Relaxed structures from a DFT study of Ga on Si's site next to Sb on Si's site in Si (Fd-3m)

They can include metastable forms and reference structures, such as a clean host or a free molecule. Learned potentials proposed many of the starting structures, and made any amorphous part.

A periodic cell (GaSbSi254), relaxed in HSE06:
256
Lattice="-10.8781 10.8781 10.8781 10.8781 -10.8781 10.8781 10.8781 10.8781 -10.8781" pbc="T T T"
Si 9.518 9.519 -9.519
Si 10.881 8.163 -8.159
Si 8.158 10.877 -8.158
Si 9.523 6.807 -6.799
Si 6.8 14.952 -6.797
Si 5.439 5.441 -5.436
Si 8.153 8.159 -5.444
Si 13.596 8.157 -5.442
Si 8.159 13.595 -5.438
Si 5.442 16.301 -5.422
Si 4.077 4.103 -4.055
Si 9.519 4.08 -4.078
Si 6.797 6.801 -4.079
Si 12.235 6.797 -4.084
Si 4.078 9.518 -4.079
Si 9.506 9.521 -4.089
Si 6.791 12.237 -4.085
Si 4.076 14.948 -4.067
Si 5.439 2.723 -2.717
Si 8.155 5.439 -2.72
Si 13.593 5.413 -2.745
Si 2.719 5.455 -2.703
Si 5.438 8.16 -2.718
Si 10.861 8.155 -2.736
Si 2.72 10.878 -2.719
Si 8.146 10.879 -2.728
Si 5.438 13.592 -2.714
Si 2.718 16.308 -2.707
Si 4.079 1.361 -1.36
Si 9.523 1.359 -1.352
Si 14.957 1.358 -1.36
Si 1.36 4.079 -1.36
Si 6.797 4.079 -1.357
Si 12.235 4.074 -1.361
Si 9.512 6.799 -1.359
Si 14.966 6.758 -1.4
Si 1.361 9.518 -1.36
Si 6.797 9.519 -1.359
Si 12.204 9.532 -1.384
Si 4.079 12.234 -1.356
Si 9.502 12.238 -1.373
Si 1.36 14.952 -1.352
Si 6.796 14.958 -1.358
Si 4.079 6.809 -1.349
Si 13.505 8.048 -0.11
Si -0.001 -0.001 0
Si 5.436 0 -0.001
Si 10.881 -0.001 0.005
Si 16.311 -0.001 0.006
Si 2.72 2.72 0
Si 8.153 2.714 0.001
Si 13.596 2.716 -0.001
Si 0.003 5.437 0.001
Si 5.438 5.441 0.002
Si 10.861 5.423 -0.003
Si 16.317 5.427 0
Si 2.72 8.165 0.006
Si 8.157 8.161 0.003
Si 0.003 10.879 -0.001
Si 5.44 10.878 0.003
Si 10.856 10.893 -0.008
Si 2.72 13.594 0.005
Si 0.005 16.322 0.001
Si 4.076 -1.357 1.359
Si 9.518 -1.36 1.361
Si 14.955 -1.361 1.363
Si 1.363 1.356 1.358
Si 6.795 1.356 1.36
Si 12.238 1.359 1.362
Si 17.677 1.358 1.36
Si -1.345 4.064 1.359
Si 4.078 4.079 1.359
Si 9.506 4.07 1.363
Si 14.956 4.071 1.361
Si 1.361 6.798 1.36
Si 6.797 6.799 1.361
Si 12.204 6.774 1.373
Si -1.352 9.519 1.361
Si 4.08 9.521 1.363
Si 9.516 9.52 1.362
Si 1.36 12.237 1.362
Si 6.799 12.239 1.36
Si -1.35 14.969 1.363
Si 4.079 14.957 1.361
Si 1.363 17.681 1.36
Si 5.433 -2.714 2.719
Si 10.877 -2.72 2.719
Si 16.315 -2.721 2.72
Si 2.72 -0.001 2.719
Si 8.158 0 2.719
Si 13.598 -0.001 2.719
Si 0.009 2.71 2.721
Si 5.434 2.716 2.719
Si 10.877 2.719 2.719
Si 16.318 2.716 2.721
Si -2.694 5.413 2.725
Si 2.72 5.439 2.72
Si 8.146 5.43 2.721
Si 13.598 5.432 2.719
Si 0.003 8.157 2.721
Si 5.44 8.161 2.72
Si 10.856 8.15 2.735
Si -2.713 10.877 2.719
Si 2.72 10.878 2.719
Si 8.158 10.881 2.722
Si 0 13.598 2.719
Si 5.439 13.598 2.719
Si -2.711 16.329 2.721
Si 2.719 16.317 2.719
Si 4.079 -4.08 4.078
Si 9.518 -4.08 4.079
Si 14.957 -4.08 4.08
Si 1.36 -1.357 4.079
Si 6.799 -1.36 4.078
Si 12.242 -1.362 4.075
Si 17.673 -1.36 4.076
Si -1.36 1.358 4.079
Si 4.076 1.359 4.078
Si 9.519 1.359 4.078
Si 14.955 1.359 4.079
Si 1.361 4.079 4.079
Si 6.791 4.074 4.079
Si 12.234 4.078 4.083
Si -1.355 6.797 4.082
Si 4.079 6.803 4.076
Si 9.502 6.785 4.08
Si 14.944 6.774 4.113
Si -4.055 9.531 4.113
Si 1.36 9.521 4.079
Si 6.799 9.519 4.08
Si 12.183 9.478 4.134
Si -1.36 12.241 4.083
Si 4.081 12.234 4.076
Si -4.066 14.973 4.079
Si 1.36 14.957 4.078
Si 8.161 -2.719 5.436
Si 13.598 -2.72 5.44
Si -0.001 0 5.439
Si 5.44 0.001 5.436
Si 10.887 0.001 5.43
Si 16.312 -0.001 5.436
Si 2.72 2.72 5.439
Si 8.159 2.721 5.436
Si 13.598 2.719 5.44
Si 0.003 5.438 5.441
Si 5.438 5.444 5.434
Si 10.875 5.439 5.442
Si 2.72 8.163 5.436
Si 8.156 8.158 5.443
Si 0 10.878 5.44
Si 5.439 10.878 5.44
Si -2.721 13.6 5.442
Si 2.718 13.588 5.43
Si -0.002 16.316 5.436
Si 5.438 16.315 5.436
Si -2.704 8.155 5.456
Si 13.582 8.15 5.461
Si -5.432 10.893 5.461
Si 10.85 10.864 5.467
Si 6.802 -4.083 6.794
Si 12.238 -4.08 6.799
Si 4.078 -1.359 6.791
Si 9.534 -1.361 6.783
Si 1.356 1.363 6.798
Si 6.8 1.362 6.794
Si 12.239 1.359 6.799
Si -1.361 4.08 6.798
Si 4.076 4.091 6.789
Si 9.517 4.078 6.8
Si -4.08 6.799 6.805
Si 1.36 6.807 6.794
Si 6.796 6.8 6.799
Si 12.237 6.785 6.815
Si -6.801 9.52 6.801
Si -1.35 9.521 6.811
Si 4.079 9.519 6.799
Si 9.494 9.52 6.823
Si -4.066 12.238 6.815
Si 1.36 12.237 6.798
Si 6.799 12.237 6.799
Si 4.08 14.942 6.784
Si 5.439 -2.72 8.147
Si 8.184 0.005 8.133
Si 5.442 2.737 8.142
Si 2.718 5.451 8.15
Si 8.16 -5.441 8.157
Si 10.881 -2.719 8.157
Si 2.72 -0.001 8.152
Si -0.003 2.722 8.159
Si 10.881 2.721 8.158
Si -2.72 5.438 8.162
Si 8.159 5.442 8.158
Si -5.442 8.161 8.16
Si 0.005 8.159 8.164
Si 5.437 8.159 8.161
Si 10.874 8.158 8.161
Si -2.711 10.879 8.171
Si 2.719 10.877 8.159
Si 8.142 10.878 8.175
Si -0.002 13.595 8.158
Si 5.438 13.594 8.157
Si 9.518 -9.519 9.518
Si 6.802 -6.804 9.515
Si 9.523 -4.083 9.515
Si 6.839 -1.369 9.478
Si 4.066 1.393 9.494
Si 9.523 1.362 9.517
Si 1.359 4.095 9.505
Si 6.798 4.085 9.519
Si -6.8 6.799 9.52
Si -1.36 6.801 9.52
Si 4.078 6.8 9.519
Si 9.518 6.8 9.521
Si -9.52 9.519 9.518
Si -4.08 9.519 9.52
Si 1.363 9.519 9.523
Si 6.788 9.518 9.529
Si 5.549 0.093 10.767
Si 8.16 -8.162 10.879
Si 8.17 -2.72 10.878
Si -2.723 2.723 10.878
Si 2.704 2.741 10.87
Si 8.175 2.737 10.875
Si -5.441 5.441 10.879
Si -0.004 5.442 10.878
Si 5.436 5.44 10.881
Si -8.159 8.161 10.877
Si -2.722 8.16 10.879
Si 2.719 8.157 10.881
Si 8.156 8.159 10.88
Si 6.839 -4.12 12.229
Sb 4.071 -1.351 12.246
Si 1.304 1.415 12.198
Si -1.384 4.103 12.24
Si 4.077 4.081 12.24
Si -4.09 6.809 12.238
Si 1.358 6.798 12.238
Si 6.798 6.8 12.239
Si 6.823 1.393 12.251
Si -0.028 2.747 13.584
Si 5.446 2.741 13.613
Si 2.717 5.439 13.6
Si -2.736 5.455 13.598
Si 5.549 -2.83 13.69
Ga 2.567 0.152 13.75
Si -1.355 1.359 14.957
Si 4.119 1.415 15.013
Si -4.079 4.079 14.957
Si 1.36 4.074 14.957
Si -2.718 2.717 16.315
Si 2.733 2.747 16.345
Si 0.002 5.437 16.315
Si 1.36 1.359 17.672
Si -1.358 4.077 17.675
Si 2.717 0.002 19.037
Si 0.002 2.717 19.035

A periodic cell (GaSbSi254), relaxed in DD-r2SCAN (8.5% exact exchange):
256
Lattice="-10.8755 10.8755 10.8755 10.8755 -10.8755 10.8755 10.8755 10.8755 -10.8755" pbc="T T T"
Si 9.516 9.517 -9.516
Si 10.878 8.161 -8.158
Si 8.156 10.875 -8.156
Si 9.521 6.805 -6.798
Si 6.798 14.949 -6.795
Si 5.437 5.44 -5.435
Si 8.151 8.157 -5.443
Si 13.592 8.155 -5.441
Si 8.157 13.591 -5.436
Si 5.44 16.297 -5.42
Si 4.076 4.101 -4.056
Si 9.516 4.079 -4.077
Si 6.795 6.8 -4.078
Si 12.232 6.796 -4.083
Si 4.077 9.516 -4.078
Si 9.504 9.519 -4.088
Si 6.789 12.234 -4.083
Si 4.075 14.944 -4.066
Si 5.437 2.722 -2.716
Si 8.153 5.437 -2.719
Si 13.589 5.412 -2.744
Si 2.719 5.453 -2.703
Si 5.437 8.158 -2.717
Si 10.858 8.153 -2.735
Si 2.719 10.876 -2.719
Si 8.145 10.877 -2.727
Si 5.437 13.589 -2.713
Si 2.717 16.305 -2.708
Si 4.077 1.36 -1.36
Si 9.521 1.358 -1.352
Si 14.953 1.358 -1.36
Si 1.36 4.078 -1.36
Si 6.795 4.078 -1.357
Si 12.232 4.073 -1.361
Si 9.51 6.797 -1.359
Si 14.962 6.757 -1.399
Si 1.361 9.516 -1.36
Si 6.796 9.517 -1.359
Si 12.201 9.529 -1.384
Si 4.078 12.231 -1.355
Si 9.501 12.235 -1.372
Si 1.36 14.949 -1.352
Si 6.794 14.954 -1.358
Si 4.078 6.807 -1.35
Si 13.501 8.047 -0.11
Si -0.001 0 0
Si 5.435 0 -0.001
Si 10.878 -0.001 0.004
Si 16.307 -0.001 0.006
Si 2.719 2.719 0
Si 8.151 2.713 0.001
Si 13.592 2.715 -0.001
Si 0.003 5.436 0.001
Si 5.437 5.439 0.002
Si 10.858 5.421 -0.003
Si 16.313 5.426 0
Si 2.719 8.162 0.006
Si 8.155 8.159 0.002
Si 0.003 10.877 -0.001
Si 5.438 10.875 0.003
Si 10.855 10.89 -0.006
Si 2.719 13.591 0.004
Si 0.005 16.319 0.001
Si 4.075 -1.357 1.359
Si 9.516 -1.36 1.36
Si 14.951 -1.361 1.362
Si 1.363 1.355 1.358
Si 6.793 1.356 1.36
Si 12.235 1.358 1.362
Si 17.673 1.358 1.36
Si -1.345 4.063 1.358
Si 4.077 4.078 1.359
Si 9.504 4.069 1.362
Si 14.953 4.071 1.36
Si 1.361 6.797 1.36
Si 6.796 6.797 1.36
Si 12.201 6.772 1.372
Si -1.352 9.517 1.36
Si 4.079 9.518 1.362
Si 9.514 9.518 1.361
Si 1.36 12.234 1.362
Si 6.798 12.236 1.36
Si -1.35 14.966 1.362
Si 4.078 14.954 1.36
Si 1.362 17.677 1.36
Si 5.431 -2.713 2.718
Si 10.875 -2.72 2.719
Si 16.31 -2.72 2.719
Si 2.719 -0.001 2.718
Si 8.156 0 2.718
Si 13.594 -0.001 2.719
Si 0.008 2.71 2.72
Si 5.433 2.716 2.718
Si 10.875 2.718 2.719
Si 16.314 2.715 2.721
Si -2.694 5.412 2.724
Si 2.719 5.438 2.719
Si 8.145 5.429 2.72
Si 13.595 5.431 2.718
Si 0.003 8.155 2.721
Si 5.438 8.159 2.719
Si 10.855 8.15 2.734
Si -2.713 10.874 2.718
Si 2.719 10.875 2.719
Si 8.156 10.878 2.721
Si 0 13.595 2.719
Si 5.438 13.595 2.719
Si -2.711 16.324 2.72
Si 2.718 16.313 2.718
Si 4.078 -4.079 4.077
Si 9.516 -4.079 4.078
Si 14.953 -4.079 4.079
Si 1.36 -1.357 4.077
Si 6.797 -1.359 4.077
Si 12.238 -1.361 4.075
Si 17.668 -1.359 4.075
Si -1.359 1.358 4.078
Si 4.075 1.359 4.077
Si 9.516 1.359 4.077
Si 14.951 1.358 4.078
Si 1.36 4.078 4.078
Si 6.789 4.073 4.077
Si 12.231 4.077 4.082
Si -1.355 6.796 4.081
Si 4.078 6.801 4.075
Si 9.501 6.784 4.078
Si 14.94 6.772 4.112
Si -4.054 9.529 4.112
Si 1.36 9.518 4.078
Si 6.798 9.516 4.079
Si 12.183 9.481 4.13
Si -1.359 12.238 4.082
Si 4.08 12.231 4.075
Si -4.066 14.969 4.078
Si 1.359 14.953 4.077
Si 8.158 -2.718 5.435
Si 13.594 -2.72 5.438
Si -0.001 0 5.437
Si 5.439 0.002 5.434
Si 10.884 0.001 5.429
Si 16.309 -0.001 5.435
Si 2.719 2.719 5.437
Si 8.157 2.72 5.435
Si 13.594 2.718 5.438
Si 0.003 5.437 5.439
Si 5.437 5.443 5.433
Si 10.873 5.438 5.44
Si 2.719 8.161 5.435
Si 8.154 8.157 5.441
Si 0 10.875 5.438
Si 5.438 10.875 5.438
Si -2.72 13.597 5.44
Si 2.717 13.585 5.429
Si -0.002 16.312 5.435
Si 5.437 16.311 5.435
Si -2.703 8.154 5.455
Si 13.579 8.15 5.458
Si -5.432 10.89 5.458
Si 10.849 10.863 5.464
Si 6.8 -4.082 6.793
Si 12.235 -4.079 6.797
Si 4.077 -1.359 6.79
Si 9.531 -1.361 6.782
Si 1.356 1.362 6.797
Si 6.798 1.362 6.792
Si 12.236 1.359 6.797
Si -1.361 4.079 6.797
Si 4.075 4.09 6.788
Si 9.515 4.078 6.798
Si -4.079 6.797 6.803
Si 1.36 6.805 6.792
Si 6.794 6.798 6.797
Si 12.235 6.784 6.812
Si -6.8 9.518 6.799
Si -1.35 9.519 6.809
Si 4.078 9.517 6.797
Si 9.493 9.518 6.82
Si -4.066 12.235 6.812
Si 1.359 12.234 6.797
Si 6.797 12.234 6.797
Si 4.079 14.939 6.782
Si 5.437 -2.719 8.145
Si 8.182 0.005 8.131
Si 5.44 2.736 8.14
Si 2.717 5.449 8.149
Si 8.158 -5.44 8.155
Si 10.878 -2.718 8.155
Si 2.719 -0.001 8.15
Si -0.003 2.721 8.158
Si 10.878 2.72 8.156
Si -2.719 5.437 8.16
Si 8.157 5.441 8.156
Si -5.44 8.159 8.158
Si 0.005 8.157 8.162
Si 5.436 8.157 8.159
Si 10.872 8.157 8.159
Si -2.711 10.877 8.168
Si 2.718 10.875 8.157
Si 8.141 10.875 8.172
Si -0.002 13.591 8.156
Si 5.437 13.591 8.155
Si 9.516 -9.517 9.516
Si 6.8 -6.802 9.513
Si 9.52 -4.082 9.513
Si 6.837 -1.368 9.476
Si 4.065 1.393 9.492
Si 9.521 1.362 9.515
Si 1.359 4.093 9.504
Si 6.797 4.084 9.516
Si -6.798 6.797 9.517
Si -1.36 6.8 9.518
Si 4.077 6.798 9.516
Si 9.516 6.798 9.519
Si -9.517 9.516 9.515
Si -4.079 9.517 9.517
Si 1.362 9.516 9.52
Si 6.787 9.516 9.526
Si 5.547 0.093 10.766
Si 8.158 -8.16 10.876
Si 8.168 -2.719 10.876
Si -2.722 2.722 10.876
Si 2.704 2.739 10.869
Si 8.173 2.736 10.873
Si -5.44 5.439 10.876
Si -0.004 5.44 10.876
Si 5.435 5.439 10.878
Si -8.157 8.159 10.875
Si -2.721 8.158 10.876
Si 2.719 8.156 10.878
Si 8.154 8.157 10.877
Si 6.837 -4.118 12.226
Sb 4.067 -1.349 12.246
Si 1.308 1.411 12.2
Si 6.821 1.393 12.248
Si -1.383 4.101 12.237
Si 4.076 4.08 12.237
Si -4.088 6.807 12.235
Si 1.358 6.796 12.236
Si 6.797 6.798 12.236
Si -0.027 2.745 13.582
Si 5.443 2.739 13.609
Si 2.716 5.438 13.597
Si -2.735 5.453 13.594
Si 5.547 -2.829 13.688
Ga 2.567 0.151 13.746
Si -1.355 1.359 14.954
Si 4.113 1.411 15.005
Si -4.078 4.078 14.953
Si 1.359 4.073 14.954
Si -2.718 2.717 16.311
Si 2.731 2.745 16.34
Si 0.002 5.436 16.311
Si 1.359 1.359 17.668
Si -1.358 4.076 17.671
Si 2.716 0.002 19.032
Si 0.002 2.717 19.031

A periodic cell (GaSbSi254), relaxed in r2SCAN:
256
Lattice="-10.8885 10.8885 10.8885 10.8885 -10.8885 10.8885 10.8885 10.8885 -10.8885" pbc="T T T"
Si 9.527 9.528 -9.528
Si 10.891 8.17 -8.167
Si 8.166 10.887 -8.166
Si 9.532 6.813 -6.806
Si 6.806 14.966 -6.803
Si 5.444 5.446 -5.441
Si 8.16 8.167 -5.45
Si 13.608 8.165 -5.448
Si 8.167 13.607 -5.443
Si 5.447 16.316 -5.427
Si 4.081 4.106 -4.06
Si 9.527 4.084 -4.082
Si 6.804 6.808 -4.083
Si 12.247 6.804 -4.088
Si 4.082 9.527 -4.083
Si 9.515 9.53 -4.093
Si 6.797 12.248 -4.088
Si 4.08 14.962 -4.071
Si 5.444 2.725 -2.72
Si 8.163 5.444 -2.723
Si 13.605 5.419 -2.747
Si 2.722 5.46 -2.706
Si 5.443 8.168 -2.72
Si 10.871 8.163 -2.739
Si 2.723 10.889 -2.722
Si 8.155 10.89 -2.73
Si 5.443 13.605 -2.716
Si 2.72 16.324 -2.711
Si 4.082 1.362 -1.362
Si 9.532 1.36 -1.353
Si 14.971 1.359 -1.361
Si 1.361 4.083 -1.362
Si 6.804 4.083 -1.358
Si 12.247 4.078 -1.362
Si 4.083 6.815 -1.351
Si 9.521 6.805 -1.361
Si 14.98 6.765 -1.401
Si 1.362 9.527 -1.361
Si 6.804 9.528 -1.361
Si 12.215 9.54 -1.386
Si 4.082 12.246 -1.357
Si 9.512 12.249 -1.374
Si 1.362 14.967 -1.353
Si 6.802 14.972 -1.36
Si 13.516 8.055 -0.111
Si -0.001 0 0
Si 5.441 0 -0.001
Si 10.891 -0.001 0.004
Si 16.326 -0.001 0.006
Si 2.722 2.722 0
Si 8.16 2.717 0.001
Si 13.608 2.719 -0.001
Si 0.003 5.442 0.001
Si 5.443 5.446 0.002
Si 10.871 5.427 -0.003
Si 16.332 5.433 0
Si 2.722 8.172 0.006
Si 8.165 8.168 0.002
Si 0.003 10.89 -0.001
Si 5.445 10.888 0.003
Si 10.868 10.903 -0.006
Si 2.723 13.607 0.004
Si 0.005 16.338 0.001
Si 4.08 -1.359 1.36
Si 9.527 -1.362 1.362
Si 14.969 -1.362 1.364
Si 1.365 1.357 1.359
Si 6.801 1.357 1.362
Si 12.25 1.36 1.364
Si 17.694 1.359 1.361
Si -1.346 4.068 1.36
Si 4.082 4.083 1.361
Si 9.515 4.073 1.364
Si 14.97 4.075 1.362
Si 1.362 6.805 1.361
Si 6.804 6.805 1.362
Si 12.215 6.78 1.374
Si -1.354 9.528 1.362
Si 4.084 9.53 1.364
Si 9.526 9.529 1.363
Si 1.362 12.249 1.364
Si 6.806 12.25 1.362
Si -1.352 14.983 1.364
Si 4.083 14.972 1.362
Si 1.364 17.698 1.362
Si 5.438 -2.716 2.722
Si 10.888 -2.723 2.722
Si 16.33 -2.723 2.722
Si 2.722 -0.001 2.722
Si 8.166 0 2.721
Si 13.611 -0.001 2.722
Si 0.009 2.713 2.724
Si 5.44 2.719 2.721
Si 10.888 2.722 2.722
Si 16.334 2.719 2.724
Si -2.697 5.419 2.727
Si 2.723 5.444 2.722
Si 8.155 5.436 2.724
Si 13.611 5.437 2.721
Si 0.003 8.165 2.724
Si 5.445 8.169 2.722
Si 10.868 8.16 2.737
Si -2.716 10.887 2.721
Si 2.722 10.888 2.722
Si 8.166 10.891 2.725
Si 0 13.611 2.722
Si 5.444 13.611 2.722
Si -2.714 16.344 2.724
Si 2.722 16.333 2.721
Si 4.083 -4.084 4.082
Si 9.527 -4.084 4.083
Si 14.971 -4.084 4.084
Si 1.361 -1.359 4.082
Si 6.805 -1.361 4.082
Si 12.253 -1.363 4.079
Si 17.689 -1.361 4.08
Si -1.361 1.36 4.083
Si 4.08 1.36 4.082
Si 9.528 1.361 4.082
Si 14.969 1.36 4.083
Si 1.362 4.083 4.083
Si 6.797 4.078 4.082
Si 12.246 4.082 4.086
Si -1.356 6.804 4.086
Si 4.082 6.809 4.08
Si 9.512 6.792 4.083
Si 14.958 6.78 4.117
Si -4.059 9.54 4.117
Si 1.362 9.53 4.083
Si 6.806 9.528 4.084
Si 12.197 9.492 4.135
Si 4.085 12.245 4.079
Si -1.361 12.253 4.086
Si -4.071 14.986 4.083
Si 1.361 14.971 4.082
Si 8.168 -2.722 5.441
Si 13.611 -2.723 5.445
Si -0.001 0 5.444
Si 5.445 0.002 5.441
Si 10.897 0.001 5.435
Si 16.328 -0.001 5.441
Si 2.722 2.723 5.444
Si 8.167 2.724 5.441
Si 13.61 2.722 5.445
Si 0.003 5.443 5.446
Si 5.443 5.45 5.439
Si 10.886 5.445 5.447
Si 2.723 8.171 5.441
Si 8.164 8.166 5.447
Si 0 10.888 5.445
Si 5.444 10.888 5.445
Si -2.723 13.613 5.447
Si 2.72 13.601 5.435
Si -0.002 16.332 5.441
Si 5.443 16.33 5.441
Si -2.706 8.163 5.462
Si 13.595 8.16 5.464
Si -5.439 10.903 5.464
Si 10.861 10.876 5.471
Si 6.808 -4.086 6.801
Si 12.25 -4.084 6.805
Si 4.082 -1.36 6.798
Si 9.542 -1.362 6.79
Si 1.357 1.364 6.805
Si 6.806 1.363 6.8
Si 12.25 1.361 6.805
Si -1.362 4.084 6.805
Si 4.08 4.095 6.796
Si 9.526 4.083 6.806
Si -4.084 6.805 6.811
Si 1.362 6.813 6.801
Si 6.802 6.806 6.806
Si 12.249 6.792 6.82
Si -6.808 9.529 6.807
Si -1.352 9.53 6.817
Si 4.083 9.528 6.805
Si 9.504 9.529 6.828
Si -4.071 12.249 6.82
Si 1.361 12.248 6.805
Si 6.806 12.249 6.805
Si 4.084 14.956 6.79
Si 8.191 0.005 8.141
Si 5.447 2.739 8.15
Si 8.168 -5.446 8.165
Si 5.444 -2.722 8.155
Si 10.891 -2.722 8.164
Si 2.723 -0.001 8.16
Si -0.003 2.724 8.167
Si 10.891 2.724 8.166
Si -2.722 5.444 8.17
Si 8.166 5.447 8.166
Si 2.72 5.455 8.158
Si -5.447 8.169 8.167
Si 0.005 8.167 8.172
Si 5.442 8.167 8.168
Si 10.885 8.166 8.169
Si -2.714 10.89 8.178
Si 2.722 10.887 8.167
Si 8.15 10.888 8.182
Si -0.002 13.607 8.166
Si 5.443 13.607 8.164
Si 9.527 -9.528 9.527
Si 6.808 -6.81 9.524
Si 9.532 -4.086 9.524
Si 6.845 -1.37 9.487
Si 4.07 1.395 9.503
Si 9.532 1.363 9.526
Si 1.361 4.098 9.515
Si 6.805 4.089 9.527
Si -6.806 6.805 9.529
Si -1.362 6.808 9.529
Si 4.082 6.806 9.528
Si 9.527 6.806 9.53
Si -9.529 9.528 9.527
Si -4.084 9.528 9.529
Si 1.364 9.528 9.532
Si 6.795 9.527 9.537
Si 5.555 0.094 10.778
Si 8.168 -8.17 10.889
Si 8.177 -2.722 10.889
Si -2.725 2.725 10.889
Si 2.707 2.742 10.882
Si 8.183 2.74 10.886
Si -5.446 5.446 10.889
Si -0.004 5.447 10.889
Si 5.442 5.445 10.891
Si -8.167 8.169 10.888
Si -2.724 8.168 10.889
Si 2.722 8.165 10.891
Si 8.164 8.167 10.89
Si 6.845 -4.123 12.241
Si 1.309 1.413 12.215
Si -4.093 6.815 12.25
Sb 4.07 -1.348 12.263
Si 6.83 1.395 12.262
Si -1.384 4.106 12.252
Si 4.081 4.085 12.252
Si 1.36 6.804 12.25
Si 6.805 6.806 12.25
Si -0.027 2.749 13.598
Si 5.45 2.742 13.625
Si 2.719 5.444 13.613
Si -2.738 5.46 13.61
Si 5.555 -2.833 13.705
Ga 2.568 0.154 13.765
Si -1.357 1.361 14.971
Si 4.118 1.413 15.023
Si -4.083 4.083 14.971
Si 1.361 4.078 14.971
Si -2.721 2.72 16.331
Si 0.002 5.442 16.331
Si 2.734 2.749 16.36
Si 1.361 1.361 17.689
Si -1.36 4.081 17.692
Si 2.719 0.002 19.055
Si 0.002 2.72 19.053
